At the DFT (r2SCAN) level, Nb₂MoCo [#123] shows an occupation n_4d per Nb atom of 4.2, an occupied Nb 4d band centre relative to EF of -2.40 eV, an occupation n_4d per Mo atom of 5.3, an occupied Mo 4d band centre relative to EF of -2.29 eV, an occupation n_3d per Co atom of 7.7 and an occupied Co 3d band centre relative to EF of -2.49 eV. At the DFT (r2SCAN) level, Tb(IO3)3 [P21/c] shows an occupation n_5d per Tb atom of 1.1, an occupied Tb 5d band centre relative to the VBM of -3.13 eV, an occupation n_5p per I atom of 2.2, an occupied I 5p band centre relative to the VBM of -4.91 eV, an occupation n_2p per O atom of 4.9 and an occupied O 2p band centre relative to the VBM of -2.14 eV. According to DFT (r2SCAN), Zr₆CBi [#148] has an occupation n_4d per Zr atom of 3.0, an occupied Zr 4d band centre relative to EF of -1.72 eV, an occupation n_2p per C atom of 3.3, an occupied C 2p band centre relative to EF of -3.57 eV, an occupation n_6s per Bi atom of 1.6 and an occupied Bi 6s band centre relative to EF of -11.79 eV. At the DFT (r2SCAN) level, Ca₃Cu₂Ga₃ [#63] shows an occupation n_3d per Cu atom of 9.7, an occupied Cu 3d band centre relative to EF of -3.17 eV, an occupation n_4s per Ga atom of 1.5, an occupied Ga 4s band centre relative to EF of -6.13 eV, an occupation n_4p per Ga atom of 2.9 and an occupied Ga 4p band centre relative to EF of -1.93 eV. According to DFT (r2SCAN), Ca₃PdIn₃Ge₂ [#189] has an occupation n_4s per Ge atom of 1.5, an occupied Ge 4s band centre relative to EF of -8.22 eV, an occupation n_4p per Ge atom of 3.6 and an occupied Ge 4p band centre relative to EF of -2.05 eV. At the DFT (r2SCAN) level, Sc₃Ag₄Al₂ [#12] shows an occupation n_3d per Sc atom of 1.8, an occupied Sc 3d band centre relative to EF of -1.78 eV, an occupation n_4d per Ag atom of 9.7, an occupied Ag 4d band centre relative to EF of -5.37 eV, an occupation n_3p per Al atom of 2.8 and an occupied Al 3p band centre relative to EF of -2.53 eV. According to r2SCAN+rVV10, SnTaTe₂ [#194] has an occupation n_5s per Te atom of 1.7, an occupied Te 5s band centre relative to EF of -11.73 eV, an occupation n_5p per Te atom of 4.2 and an occupied Te 5p band centre relative to EF of -3.36 eV. According to r2SCAN+U+rVV10, (NH₄)₂Co(H₂P₂O₇)₂·2H₂O [#2] has an occupation n_2p per N atom of 4.2, an occupied N 2p band centre relative to the VBM of -7.70 eV, an occupation n_1s per H atom of 0.4, an occupied H 1s band centre relative to the VBM of -7.97 eV, an occupation n_3d per Co atom of 7.2 and an occupied Co 3d band centre relative to the VBM of -1.92 eV. At the r2SCAN+rVV10 level, Rb₂TlTaSe₄ [#121] shows an occupation n_4p per Rb atom of 6.0, an occupied Rb 4p band centre relative to the VBM of -10.33 eV, an occupation n_6s per Tl atom of 1.9, an occupied Tl 6s band centre relative to the VBM of -3.90 eV, an occupation n_6p per Tl atom of 1.0 and an occupation n_5d per Ta atom of 3.7. According to r2SCAN+rVV10, C₄H₁₁B₁₀ClNO₃Re [#1] has an occupation n_2p per N atom of 2.7, an occupied N 2p band centre relative to the VBM of -6.93 eV, an occupation n_1s per H atom of 0.9, an occupied H 1s band centre relative to the VBM of -3.28 eV, an occupation n_5d per Re atom of 5.4 and an occupied Re 5d band centre relative to the VBM of -2.91 eV. According to DFT (r2SCAN), TbFe2Al10 [Cmcm] has an occupation n_5d per Tb atom of 2.4, an occupied Tb 5d band centre relative to EF of -2.66 eV, an occupation n_3d per Fe atom of 7.2, an occupied Fe 3d band centre relative to EF of -1.58 eV, an occupation n_3p per Al atom of 2.2 and an occupied Al 3p band centre relative to EF of -4.02 eV. At the DFT (r2SCAN) level, LaMn₄Si₂ [#136] shows an occupation n_3p per Si atom of 3.5 and an occupied Si 3p band centre relative to EF of -2.98 eV. According to r2SCAN+rVV10, PdCr(NH₃)₄O₄ [#141] has an occupation n_2p per N atom of 4.3, an occupied N 2p band centre relative to the VBM of -5.51 eV, an occupation n_1s per H atom of 0.4 and an occupied H 1s band centre relative to the VBM of -6.71 eV. At the r2SCAN+U level, Ni2Mn3O8 [C2/m] shows an occupation n_3d per Ni atom of 8.2, an occupied Ni 3d band centre relative to the VBM of -2.85 eV, an occupation n_3d per Mn atom of 4.8, an occupied Mn 3d band centre relative to the VBM of -4.13 eV, an occupation n_2p per O atom of 5.0 and an occupied O 2p band centre relative to the VBM of -3.35 eV. At the DFT (r2SCAN) level, Zr₂Ni₃ [#43] shows an occupation n_4d per Zr atom of 3.2, an occupied Zr 4d band centre relative to EF of -2.45 eV, an occupation n_3d per Ni atom of 8.8 and an occupied Ni 3d band centre relative to EF of -2.29 eV. At the DFT (r2SCAN) level, MgInSn [#10] shows an occupation n_5p per Sn atom of 2.9 and an occupied Sn 5p band centre relative to EF of -2.90 eV. According to DFT (r2SCAN), Zr5Sn3B [P63/mcm] has an occupation n_4d per Zr atom of 3.1, an occupied Zr 4d band centre relative to EF of -1.87 eV, an occupation n_5s per Sn atom of 1.3, an occupied Sn 5s band centre relative to EF of -7.81 eV, an occupation n_5p per Sn atom of 3.0 and an occupied Sn 5p band centre relative to EF of -2.60 eV. According to DFT (r2SCAN), Ba₈CaAu₄ [#12] has an occupation n_5p per Ba atom of 6.0, an occupied Ba 5p band centre relative to EF of -14.58 eV, an occupation n_5d per Au atom of 9.8 and an occupied Au 5d band centre relative to EF of -4.90 eV. According to r2SCAN+U, NaCo₂As₃O₁₀ [#2] has an occupation n_3d per Co atom of 7.2, an occupied Co 3d band centre relative to the VBM of -2.32 eV, an occupation n_4s per As atom of 0.5, an occupied As 4s band centre relative to the VBM of -9.64 eV, an occupation n_4p per As atom of 1.2 and an occupied As 4p band centre relative to the VBM of -5.80 eV. At the DFT (r2SCAN) level, ScPd₃Sn [#63] shows an occupation n_3d per Sc atom of 1.7, an occupied Sc 3d band centre relative to EF of -2.63 eV, an occupation n_4d per Pd atom of 9.4, an occupied Pd 4d band centre relative to EF of -3.18 eV, an occupation n_5s per Sn atom of 1.3 and an occupied Sn 5s band centre relative to EF of -8.23 eV. At the DFT (r2SCAN) level, BaZnIn₂Al [#119] shows an occupation n_5p per Ba atom of 6.0, an occupied Ba 5p band centre relative to EF of -13.73 eV, an occupation n_3d per Zn atom of 10, an occupied Zn 3d band centre relative to EF of -7.37 eV, an occupation n_5s per In atom of 1.2 and an occupied In 5s band centre relative to EF of -5.82 eV. At the r2SCAN+U level, MgV₂O₄ [#1] shows an occupation n_3d per V atom of 3.1, an occupied V 3d band centre relative to the VBM of -2.59 eV, an occupation n_2p per O atom of 5.2 and an occupied O 2p band centre relative to the VBM of -4.56 eV. At the DFT (r2SCAN) level, Ni₈Rh₆Zn [#2] shows an occupation n_3d per Ni atom of 8.7, an occupied Ni 3d band centre relative to EF of -2.20 eV, an occupation n_4d per Rh atom of 8.4, an occupied Rh 4d band centre relative to EF of -2.98 eV, an occupation n_3d per Zn atom of 10 and an occupied Zn 3d band centre relative to EF of -7.30 eV. According to DFT (r2SCAN), RbPt₄O₈ [#166] has an occupation n_4p per Rb atom of 6.0, an occupied Rb 4p band centre relative to EF of -11.81 eV, an occupation n_5d per Pt atom of 7.8, an occupied Pt 5d band centre relative to EF of -5.25 eV, an occupation n_2p per O atom of 4.8 and an occupied O 2p band centre relative to EF of -6.00 eV.